With RPBE with the computational hydrogen electrode, we obtain for Au supported on Rh-covered Ir(111) under an external strain of +2% an overpotential of oxygen reduction of 0.846 V.
Calculations on Ru(0001)-supported Pd3Au with RPBE with the computational hydrogen electrode yield an overpotential of oxygen reduction of 0.444 V and an overpotential of hydrogen evolution of 0.04 V.